Computed values

At the HSE12s+SOC level, the Al₂AsB₂N₃(010) surface (space group Cm, No. 8) (5.3 Å thin film) (remark: doubtful: this k-mesh is coarse for a metal) shows a VBM depth below vacuum of 5.71 eV.

At the r²SCAN+D4 level, the Cd₂HgSe₅Zn₂(112̄0) surface (space group R3m, No. 160) (8.3 Å thin film) shows a VBM depth below vacuum of 5.89 eV.

According to r2SCAN, the (100) surface of Hg3STe2 (space group Imm2) (6.7 Å film) has a VBM depth below vacuum of 5.30 eV.

According to vdW-DF-cx, the MoO₆Si₂(001) surface (space group C2/c, No. 15) (9.7 Å thin film) has a VBM depth below vacuum of 6.97 eV.

At the HSE06 level, a neutral Mo vacancy (next to 1 S and 5 Se) in a sheet of Mo₃S₂Se₄ (27-site supercell) (remark: doubtful) shows a VBM depth below vacuum of 5.43 eV.

At the HSE06 level, a slab cut parallel to the (112̄0) plane of BeP₂Rb₄ (~9 Å thick, indexed on the ordered crystal's axes, outermost Be replaced by Mg) shows a VBM depth below vacuum of 2.95 eV.

According to PBEsol, the (11-20) surface of MgZrO3 (space group R-3) (10.7 Å film) has a VBM depth below vacuum of 6.37 eV.

At the PBEsol level, the (100) surface of HgS (space group Pmn21) (9.6 Å film) shows a VBM depth below vacuum of 5.36 eV. In experiments on HgS (phase not stated), the ionisation energy is 5.9 eV (photoelectric threshold).

At the PBEsol level, the F₆Pb₂Sr(001) surface (space group Immm, No. 71) (12.4 Å thin film) shows a VBM depth below vacuum of 6.23 eV.

According to HISS, the CKNO(112̄0) surface (space group R3m, No. 160) (10.4 Å thin film) has a VBM depth below vacuum of 7.04 eV.

According to HLE16, the AlAs₃Ga₂(010) surface (space group Cc, No. 9) (6.9 Å thin film) has a VBM depth below vacuum of 6.48 eV.

According to r²SCAN+D3(BJ)-ATM, a neutral Ge-on-Pt antisite defect in a sheet of Ge₂PtS₂Te₂ (35-site supercell) has a VBM depth below vacuum of 5.94 eV.

According to r2SCAN, the AlAsGaSb(010) surface (space group Pmc2₁, No. 26) (14.4 Å thin film) has a VBM depth below vacuum of 4.82 eV.

At the r²SCAN+rVV10+SOC level, the ordered Ba₀.₅Ca₀.₅S(112̄0) surface (space group P6₃/mmc, No. 194) (8.3 Å thin film) shows a VBM depth below vacuum of 4.16 eV.

At the mTASK level, the Ca₂O₄Zr(100) surface (space group Pbam, No. 55) (14.2 Å thin film) shows a VBM depth below vacuum of 5.47 eV.

According to PBEsol, the AgF₂H(112̄0) surface (space group R3̄m, No. 166) (7.4 Å thin film) has a VBM depth below vacuum of 6.01 eV.

According to LDA, the ordered AlP₀.₅As₀.₅(100) surface (space group Pca2₁, No. 29) (6.8 Å thin film) has a VBM depth below vacuum of 5.85 eV.

According to MS-PBEl, the BrHOSr(112̄0) surface (space group P6₃mc, No. 186) (8.3 Å thin film) has a VBM depth below vacuum of 6.08 eV.

At the HSE12s level, the (001) surface of RbCu2I3 (space group Pnma) (16.6 Å film) shows a VBM depth below vacuum of 6.32 eV.

According to TASK, the (100) surface of SrCaGe (space group P4/nmm) (12.2 Å film) has a VBM depth below vacuum of 2.47 eV.

At the PBEsol level, the H₆PtSr₂(110) surface (space group Cmce, No. 64) (10.3 Å thin film) shows a VBM depth below vacuum of 3.70 eV.

According to MVS, the ordered In₀.₂₅Al₀.₇₅N(112̄0) surface (space group R3m, No. 160) (8.0 Å thin film) has a VBM depth below vacuum of 5.39 eV.

According to r²SCAN+rVV10, the (010) surface of SrSbO2Cl (space group P21/m) (8.3 Å film) has a VBM depth below vacuum of 5.60 eV.

According to LDA, the ordered Cd₀.₅Zn₀.₅O(010) surface (space group Pna2₁, No. 33) (6.9 Å thin film) has a VBM depth below vacuum of 6.13 eV.

According to r2SCAN, the In₃Se₂(100) surface (space group Fdd2, No. 43) (12.1 Å thin film) has a VBM depth below vacuum of 4.64 eV.

At the HSE12s level, the Fe₂GeO₅(010) surface (space group Cmcm, No. 63) (9.8 Å thin film) shows a VBM depth below vacuum of 8.26 eV.

At the WC level, the BeCN₂(100) surface (space group I4̄m2, No. 119) (8.9 Å thin film) shows a VBM depth below vacuum of 6.08 eV.

According to r²SCAN+D3(BJ)-ATM, a two-dimensional crystal of ordered Hf₀.₆Zr₀.₄Se₂ (space group C2/m, No. 12) (number of layers: 2) has a VBM depth below vacuum of 5.87 eV.

According to LDA, a two-dimensional crystal of ordered MoS₀.₅Se₁.₅ (space group Pmc2₁, No. 26) (1 monolayer) (remark: doubtful) has a VBM depth below vacuum of 6.01 eV.

According to HSE06, the O₈Sr₂Zr₃(110) surface (space group C2/m, No. 12) (16.9 Å thin film) has a VBM depth below vacuum of 6.56 eV.

At the HSEsol level, the CsGaHg₂Te₄(001) surface (space group I222, No. 23) (9.4 Å thin film) shows a VBM depth below vacuum of 5.83 eV.

According to PBEsol, the Pb₅SSe₃Te(010) surface (space group Cm, No. 8) (8.7 Å thin film) has a VBM depth below vacuum of 4.70 eV.